{"compound": "InGaZnO₄ with an amorphous structure", "system": "O atom (bonded to 2 Ga and 1 Zn; 2.70 Å from the defect) at an O vacancy holding two H (charge 0; as two H on metals; the missing O was bonded to 2 In and 1 Ga; nearest metals In at 2.0 Å, Ga at 2.0 Å, In at 2.9 Å, Ga at 3.6 Å and Ga at 3.9 Å)", "method": "HSE06 on r2SCAN geometries", "remark": "such values missed their lab check; a learned potential made the glass; includes a lasting rearrangement of the glass", "C_Q (e²qQ/h) of ¹⁷O [MHz]": 5.45}
{"compound": "amorphous In-Zn oxide (In:Zn = 1:5)", "system": "O atom (bonded to 1 In and 3 Zn; 3.65 Å from the defect) at interstitial H (charge -1; as a hydroxyl; nearest metals Zn at 2.3 Å, Zn at 2.3 Å, In at 2.5 Å, Zn at 2.6 Å and Zn at 2.6 Å)", "method": "LAK on r2SCAN geometries", "remark": "such values missed their lab check; a learned potential made the glass; it may ionize in a larger cell; metals trap two of the electrons, and in HSE06 such forms are almost never as stable as charge +1; includes a lasting rearrangement of the glass", "C_Q (e²qQ/h) of ¹⁷O [MHz]": -2.39}
{"compound": "gallium zinc oxide (amorphous, 2 Ga per 1 Zn)", "system": "O atom (bonded to 1 Ga and 2 Zn; 3.50 Å from the defect) at interstitial H (charge +1; as a hydroxyl; nearest metals Zn at 2.3 Å, Ga at 2.4 Å, Zn at 2.6 Å, Zn at 2.8 Å and Ga at 3.1 Å)", "method": "HSE06 on r2SCAN geometries", "remark": "such values missed their lab check; a learned potential made the glass; the sign means little, as η is near 1", "C_Q (e²qQ/h) of ¹⁷O [MHz]": -3.61}
{"compound": "amorphous In-Ga-Zn oxide (In:Ga:Zn = 2:1:1)", "system": "O atom (bonded to 2 In, 1 Ga and 1 Zn; 2.76 Å from the defect) at interstitial H (charge -1; as H on metal; nearest metals In at 1.8 Å, In at 2.3 Å, Zn at 2.4 Å, Zn at 3.0 Å and Zn at 3.1 Å)", "method": "HSE06 on r2SCAN geometries", "remark": "such values missed their lab check; a learned potential made the glass; usually not the lowest form at this charge", "C_Q (e²qQ/h) of ¹⁷O [MHz]": -3.33}
{"compound": "Ga₂O₃ with an amorphous structure", "system": "O atom (bonded to 3 Ga; 3.06 Å from the defect) at an O vacancy (charge +2; the missing O was bonded to 3 Ga; nearest metals Ga at 1.9 Å, Ga at 2.0 Å, Ga at 2.1 Å, Ga at 2.7 Å and Ga at 2.9 Å)", "method": "r²SCAN", "remark": "such values missed their lab check; a learned potential made the glass", "C_Q (e²qQ/h) of ¹⁷O [MHz]": 5.46, "η_Q": 0.03}
{"compound": "In-Ga-Zn oxide (amorphous, 1:3:2 metal atomic ratio)", "system": "O atom (bonded to 1 In, 1 Ga and 1 Zn; 3.01 Å from the defect) at an O vacancy (charge 0; the missing O was bonded to 2 Ga and 1 Zn; nearest metals Ga at 1.6 Å, Ga at 1.7 Å, Zn at 1.8 Å, Ga at 3.7 Å and Zn at 3.9 Å)", "method": "r²SCAN", "remark": "such values missed their lab check; a learned potential made the glass", "C_Q (e²qQ/h) of ¹⁷O [MHz]": 5.25, "η_Q": 0.67}
{"compound": "indium gallium oxide (amorphous, 1 In per 1 Ga)", "system": "O atom (bonded to 3 Ga; 3.23 Å from the defect) at an O vacancy holding one H (charge +1; as H on metal; the missing O was bonded to 2 In and 2 Ga; nearest metals In at 2.2 Å, Ga at 2.4 Å, Ga at 2.4 Å, In at 2.8 Å and Ga at 3.4 Å)", "method": "HSE06 on r2SCAN geometries", "remark": "such values missed their lab check; a learned potential made the glass", "C_Q (e²qQ/h) of ¹⁷O [MHz]": 5.33}
{"compound": "In-Ga-Zn oxide (amorphous, 1:2:1 metal atomic ratio)", "system": "O atom (bonded to 1 In and 2 Ga; 2.92 Å from the defect) at an O vacancy (charge +2; the missing O was bonded to 1 In and 2 Ga; nearest metals Ga at 2.1 Å, In at 2.4 Å, Ga at 2.5 Å, Ga at 3.2 Å and Ga at 3.4 Å)", "method": "r²SCAN", "remark": "such values missed their lab check; a learned potential made the glass", "C_Q (e²qQ/h) of ¹⁷O [MHz]": 5.13, "η_Q": 0.36}
{"compound": "In-Ga-Zn oxide (amorphous, 5:1:3 metal atomic ratio)", "system": "O atom (bonded to 2 In and 2 Zn at 2.03 to 2.37 Å), defect-free, quenched sample 1", "method": "r2SCAN with semicore states", "remark": "such values missed their lab check; a learned potential made the glass; the sign means little, as η is near 1", "C_Q (e²qQ/h) of ¹⁷O [MHz]": -2.81}
{"compound": "gallium zinc oxide (amorphous, 1 Ga per 2 Zn)", "system": "O atom (bonded to 1 Ga and 3 Zn at 1.85 to 2.07 Å), defect-free, quenched sample 1", "method": "r2SCAN with semicore states", "remark": "such values missed their lab check; a learned potential made the glass", "C_Q (e²qQ/h) of ¹⁷O [MHz]": -2.35}
{"compound": "amorphous In-Zn oxide (In:Zn = 1:2)", "system": "O atom (bonded to 1 In and 3 Zn; 2.49 Å from the defect) at an O vacancy holding one H (charge -1; as H on metal; the missing O was bonded to 1 In and 3 Zn; nearest metals In at 1.9 Å, Zn at 1.9 Å, Zn at 2.3 Å, Zn at 2.4 Å and Zn at 3.6 Å)", "method": "r²SCAN", "remark": "such values missed their lab check; a learned potential made the glass; it may ionize in a larger cell; metals trap two of the electrons, and in HSE06 such forms are almost never as stable as charge +1", "C_Q (e²qQ/h) of ¹⁷O [MHz]": -0.76, "η_Q": 0.87}
{"compound": "amorphous In-Ga-Zn oxide (In:Ga:Zn = 10:1:1)", "system": "O atom (bonded to 3 In and 1 Zn; 2.84 Å from the defect) at interstitial H (charge +1; as a hydroxyl; nearest metals Zn at 2.4 Å, In at 2.6 Å, Ga at 2.6 Å, In at 2.7 Å and In at 2.8 Å)", "method": "HSE06 on r2SCAN geometries", "remark": "such values missed their lab check; a learned potential made the glass", "C_Q (e²qQ/h) of ¹⁷O [MHz]": -1.33}
{"compound": "amorphous In-Ga-Zn oxide (In:Ga:Zn = 4:2:3)", "system": "O atom (bonded to 3 In and 1 Ga; 3.06 Å from the defect) at an O vacancy (charge 0; the missing O was bonded to 2 In and 1 Ga; nearest metals Ga at 1.6 Å, In at 1.8 Å, In at 1.9 Å, In at 3.1 Å and Ga at 3.3 Å)", "method": "HSE06 on r2SCAN geometries", "remark": "such values missed their lab check; a learned potential made the glass", "C_Q (e²qQ/h) of ¹⁷O [MHz]": -3.09}
{"compound": "In-Ga-Zn oxide (amorphous, 3:2:1 metal atomic ratio)", "system": "O atom (bonded to 2 In and 2 Ga at 1.86 to 2.45 Å), defect-free, quenched sample 1", "method": "r2SCAN with semicore states", "remark": "such values missed their lab check; a learned potential made the glass", "C_Q (e²qQ/h) of ¹⁷O [MHz]": -2.80}
{"compound": "gallium zinc oxide (amorphous, 1 Ga per 5 Zn)", "system": "O atom (bonded to 1 Ga and 2 Zn; 3.00 Å from the defect) at an O vacancy holding one H (charge +1; as H on metal; the missing O was bonded to 1 Ga and 3 Zn; nearest metals Zn at 1.5 Å, Zn at 2.1 Å, Zn at 2.1 Å, Ga at 2.4 Å and Zn at 3.4 Å)", "method": "HSE06 on r2SCAN geometries", "remark": "such values missed their lab check; a learned potential made the glass; the sign means little, as η is near 1", "C_Q (e²qQ/h) of ¹⁷O [MHz]": -4.68}
{"compound": "In-Ga-Zn oxide (amorphous, 1:1:4 metal atomic ratio)", "system": "O atom (bonded to 2 In, 1 Ga and 1 Zn; 2.82 Å from the defect) at interstitial H (charge +1; as a hydroxyl; nearest metals Ga at 2.4 Å, Zn at 2.6 Å, In at 2.6 Å, Ga at 3.1 Å and Ga at 3.5 Å)", "method": "HSE06 on r2SCAN geometries", "remark": "such values missed their lab check; a learned potential made the glass", "C_Q (e²qQ/h) of ¹⁷O [MHz]": 3.52}
{"compound": "In-Ga-Zn oxide (amorphous, 3:1:1 metal atomic ratio)", "system": "O atom (bonded to 3 In; to 4 In without the defect; 3.31 Å from the defect) at an O vacancy (charge +2; the missing O was bonded to 3 In and 1 Ga; nearest metals Ga at 2.1 Å, In at 2.5 Å, In at 2.5 Å, In at 2.7 Å and In at 3.3 Å)", "method": "LAK on r2SCAN geometries", "remark": "such values missed their lab check; a learned potential made the glass", "C_Q (e²qQ/h) of ¹⁷O [MHz]": 3.96}
{"compound": "In-Ga-Zn oxide (amorphous, 3:1:2 metal atomic ratio)", "system": "O atom (bonded to 3 In and 1 Ga; 3.94 Å from the defect) at an O vacancy (charge +2; the missing O was bonded to 3 In and 1 Zn; nearest metals Zn at 1.9 Å, In at 1.9 Å, In at 2.6 Å, In at 2.9 Å and In at 3.0 Å)", "method": "LAK on r2SCAN geometries", "remark": "such values missed their lab check; a learned potential made the glass; the sign means little, as η is near 1", "C_Q (e²qQ/h) of ¹⁷O [MHz]": 2.24}
{"compound": "In-Ga-Zn oxide (amorphous, 1:4:1 metal atomic ratio)", "system": "O atom (bonded to 1 In and 2 Ga; 2.15 Å from the defect) at interstitial H (charge -1; as a hydroxyl; nearest metals Ga at 2.4 Å, Ga at 2.4 Å, Ga at 2.5 Å, In at 2.7 Å and In at 2.9 Å)", "method": "r²SCAN", "remark": "such values missed their lab check; a learned potential made the glass; metals trap two of the electrons, and in HSE06 such forms are almost never as stable as charge +1; includes a lasting rearrangement of the glass", "C_Q (e²qQ/h) of ¹⁷O [MHz]": 6.14, "η_Q": 0.45}
{"compound": "gallium zinc oxide (amorphous, 1 Ga per 1 Zn)", "system": "O atom (bonded to 1 Ga and 2 Zn at 1.80 to 2.03 Å), defect-free, quenched sample 2", "method": "LAK on r2SCAN geometries", "remark": "such values missed their lab check; a learned potential made the glass", "C_Q (e²qQ/h) of ¹⁷O [MHz]": 4.61}
{"compound": "amorphous In-Ga-Zn oxide (In:Ga:Zn = 2:1:2)", "system": "O atom (bonded to 2 In and 2 Zn; to 1 In and 2 Zn without the defect; 2.83 Å from the defect) at an O vacancy holding one H (charge -1; as H on metal; the missing O was bonded to 2 In and 2 Zn; nearest metals In at 2.2 Å, In at 2.2 Å, Zn at 2.5 Å, Zn at 2.9 Å and Zn at 3.0 Å)", "method": "HSE06 on r2SCAN geometries", "remark": "such values missed their lab check; a learned potential made the glass; it may ionize in a larger cell; metals trap two of the electrons, and in HSE06 such forms are almost never as stable as charge +1; includes a lasting rearrangement of the glass", "C_Q (e²qQ/h) of ¹⁷O [MHz]": -1.96}
{"compound": "In-Ga-Zn oxide (amorphous, 2:3:1 metal atomic ratio)", "system": "O atom (bonded to 2 In and 1 Ga; 3.43 Å from the defect) at interstitial H (charge +1; as a hydroxyl; nearest metals Ga at 2.6 Å, In at 2.6 Å, Ga at 2.7 Å, In at 2.8 Å and In at 3.0 Å)", "method": "HSE06 on r2SCAN geometries", "remark": "such values missed their lab check; a learned potential made the glass", "C_Q (e²qQ/h) of ¹⁷O [MHz]": 5.17}
{"compound": "In-Ga-Zn oxide (amorphous, 2:2:1 metal atomic ratio)", "system": "O atom (bonded to 1 In and 2 Ga at 1.86 to 2.24 Å), defect-free, quenched sample 2", "method": "r2SCAN with semicore states", "remark": "such values missed their lab check; a learned potential made the glass", "C_Q (e²qQ/h) of ¹⁷O [MHz]": -3.22}
{"compound": "In₂O₃ with an amorphous structure", "system": "O atom (bonded to 3 In; 3.68 Å from the defect) at an O vacancy (charge 0; the missing O was bonded to 3 In; nearest metals In at 1.7 Å, In at 2.1 Å, In at 2.3 Å, In at 3.3 Å and In at 4.0 Å)", "method": "LAK on r2SCAN geometries", "remark": "such values missed their lab check; a learned potential made the glass; the structure isn't a minimum in HSE06; it may ionize in a larger cell", "C_Q (e²qQ/h) of ¹⁷O [MHz]": 4.55}